## monoclinic Li₂HgSiSSe₃ in Cm, no. 8
PBE0 results
computed E_gap: 2.9 eV

## hexagonal Sn₆Se₅S in P6̄2m, no. 189
MGGAC results
near-Fermi-level density of states (DOS, window half-width ≈ 0.4 eV): 0.148 states/eV per atom